- tetragonal Sc2SeTe2 (No. 119): SevenNet-0 (machine-learned potential) bulk modulus K 48 GPa
- orthorhombic AsCoRh (No. 62): WC total magnetic moment per atom 0.13 μB per atom
- monoclinic ordered Ga0.5Al0.5 (No. 8): DFT-PBEsol V/N 16.9 Å³ per atom
- YAl2 (Fd-3m): RPBE near-Fermi-level density of states (DOS, window half-width ≈ 0.2 eV) 0.583 states/eV per atom